DFT results

r2SCAN+rVV10 predicts that co-substituted orthorhombic Hf₀.₅Zr₀.₅O₂ (space group Pbcn, No. 60) with 6.25% La occupancy of the cation sites and 3.12% Cl occupancy of the anion sites (cell and ions relaxed to zero stress, single Hf₁₅Zr₁₅La₂O₆₂Cl₂ SQS cell) has an effective coordination number of La of 6.8, a mean bond length of La of 2.436 Å, an effective coordination number of Hf of 5.9, a mean bond length of Hf of 2.103 Å, an effective coordination number of Zr of 5.6 and a mean bond length of Zr of 2.096 Å.